F (space group R-3m), at 6 GPa
functional: PBEsol+D3
remark: without LO-TO splitting
highest zone-center phonon: 993 cm⁻¹

Ga$_2$AlN$_2$P (space group Imm2)
functional: rMGGAC
remark: doubtful: the run may have ended in a false, metastable or unconverged electronic or spin state
calculated band gap: 0.89 eV

K$_4$InI$_3$Br$_2$ (space group C2/m), +3% strain along [010], no Poisson relaxation
functional: DFT-r2SCAN
energy relative to the unstrained cell: 3.411 meV/atom
uniaxial stress, positive in tension: 0.826 GPa

MgCdS2 (space group P-4m2), -3.6% biaxial strain in the (001) plane
functional: PET-OMat-S+D3(BJ) (machine-learned potential)
volume: 23.1 Å³ per atom

InMnP (space group P4/nmm)
functional: MACE-MPA-0 (machine-learned potential)
lowest optical phonon at the zone centre (negative if imaginary): 86.09 cm⁻¹

BaAg$_2$Pb$_2$ (space group I4/mmm)
functional: DFT-PBEsol
density of states within about 0.2 eV of the Fermi level: 0.376 states/eV per atom

ZrZn$_5$ (space group Cmmm)
functional: r2SCAN+SOC
formation energy: -0.19 eV per atom

KMgAsCl$_6$ (space group P312)
functional: DFT-PBEsol
shear modulus (Hill average): 7.80 GPa
Young's modulus (Hill average): 20.39 GPa
elastic constant C11: 38.93 GPa
elastic constant C12: 18.28 GPa
elastic constant C13: 11.55 GPa

Hg$_4$ZnSe$_2$Te$_3$ (space group R3m), ε$_{biax}$ = -3% in the (11$\bar{2}$0) plane, all other strains zero
functional: Stillinger-Weber (force field)
energy relative to the unstrained cell: 19.02 meV/atom
mean in-plane stress, positive in tension: -3.534 GPa

AcZn2VN4 (space group I-42m), +2% uniaxial strain along [001]
functional: DFT-r2SCAN
lattice constant a: 5.338 Å
lattice constant c: 7.496 Å
density: 7.226 g/cm³
mean distance to the nearest neighbour: 1.979 Å
shortest distance from Zn to its first shell of neighbours: 2.089 Å
longest distance from Zn to its first shell of neighbours: 2.089 Å

YAgAl (space group P-62m)
functional: DFT-HSE06
remark: doubtful: it includes the strain energy of another functional's geometry
formation energy: -0.46 eV per atom

CaTa$_2$O$_6$ (space group P4/mmm)
functional: GAM
remark: doubtful
electron effective mass: 0.45 electron masses

PtMnS$_4$ (space group P2/m)
functional: r2SCAN+rVV10
remark: not the ground state
volume: 18.8 Å³ per atom

IrCuAl$_4$ (space group R$\bar{3}$m)
functional: MACE-MPA-0 (machine-learned potential)
volume: 16.6 Å³ per atom

SrAuP (space group Cmcm)
functional: DFT-r2SCAN
volume: 23.1 Å³ per atom

KAgSe (space group P4/nmm)
functional: DFT-HSE06
calculated band gap: 1.38 eV